{"formula": "Hf5CuSb3", "sg": "P63/mcm", "xc": "r2SCAN+rVV10", "formation energy from the elements [eV/atom]": -0.58}
{"formula": "NaNbNF3", "sg": "Cmc21", "xc": "r2SCAN+rVV10", "computed bandgap [eV]": 2.51}